Simulation summary

The Sr_Zn defect in zincblende zinc(II) sulfide (F-43m) (Δμ_i = 0 for all elements, relative to the elemental phases) was studied in DFT-HSE06 (remark: not checked against measurements), where its formation energy with Fermi level in mid gap equals -0.56 eV, its most stable charge with Fermi level in mid gap equals 0.00 e and its formation energy with Fermi level at valence band top (charge 0) equals -0.56 eV. Within one-shot HSE06 on r2SCAN+rVV10 orbitals and geometries, a freestanding HfO2 membrane with (001) faces and 6 cation layers, derived from the tetragonal P42/nmc polymorph (top and bottom surfaces each with 4 H2O added per 25 Å², Miller indices of the 3.6 × 3.6 × 5.2 Å cell) (remark: not checked against measurements; the bare film is only metastable; it may have no barrier to the lower form; some molecules are loosely bound and turn easily; sensitive to the arrangement of H; only metastable) is found to have a change in ionisation energy from the bare film (from the bulk band edge, mean of both faces) of -0.77 eV. An ordered monolayer of the aminosilane C10H12F5NSi (O-H* + R-SiMe2(NMe2) → O-SiMe2R* + HNMe2, R = pentafluorophenyl) on α-quartz SiO2(0001) with 9.7 geminal silanols per nm² (3.25 molecules per nm², 2 per cell) was studied in optB88-vdW on rev-vdW-DF2 geometries (remark: not checked against measurements; includes a rearrangement of the surface), where its reaction energy per molecule (from the uncoated surface and the gas, negative if favourable) equals -0.47 eV. The v_N-Ga_Al associate in AlN (aluminium nitride) (net spin moment: 0 μB for charge +3, 1 μB for charge +2) was studied in r2SCAN + one-dimensional multiphonon theory with HSE06 coupling (remark: other routes probably dominate; the repulsion is overstated; such values missed their lab check badly, and real capture can be far faster), where its direct multiphonon capture cross-section at 300 K (hole capture at charge +2) equals 1.3e-24 cm². Within HSE06 on r2SCAN geometries, a Ga atom (bonded to 5 O; to 4 O without the defect; 2.53 Å from the defect) at interstitial H (charge -1; as a hydroxyl; nearest metals Ga at 2.4 Å, Ga at 2.5 Å, Ga at 2.6 Å, Ga at 2.6 Å and In at 2.8 Å) in amorphous In-Ga oxide (In:Ga = 1:2) (remark: such values missed their lab check; a learned potential made the glass; metals trap two of the electrons, and in HSE06 such forms are almost never as stable as charge +1; includes a lasting rearrangement of the glass) is found to have a quadrupole coupling C_Q of ⁷¹Ga of -17.7 MHz. Vacancy-mediated migration of rhodium in MoSi2 (moly disilicide) (I4/mmm) (occupying the Mo lattice site, associated with a missing Mo atom) was studied in DFT-r2SCAN, where its Bader charge of Rh (at the transition state) equals -0.91 e, its magnetic moment of Rh (at the transition state) equals 0 μB, its relaxation volume (at the transition state) equals 7.7 Å³, its shortest Rh-Si distance (at the transition state) equals 2.48 Å and its shortest Rh-Mo distance (at the transition state) equals 3.01 Å. Within HSE06 on r2SCAN geometries, rhombohedral InGaZnO4 (R3m) with La substituting for 11.1% of the Zn (1.4×10²¹ dopants per cm³) (layered Ga/Zn ordering, periodically repeated neutral impurities, r2SCAN lattice of the pure host crystal, spin-orbit coupling not included) (remark: not checked against measurements) is found to have a number of free electrons per dopant of 1 and a theoretical band gap of the undoped host of 2.995 eV. The band of the bend of SiH bonded to Ge and two Si (2 modes per cell) at the reacting site after the step SiHCl3(g) → SiCl3* + H* (at the two atoms of one dimer (bare Si and bare Ge)) on bare Si(001)-2×1 (simulation cell of 2.4 nm²) was studied in DFT-PBEsol (remark: not checked against measurements; the product may have lower forms; rough, from few k-points), where its infrared intensity (per cell, summed over both in-plane directions) equals 510 km/mol.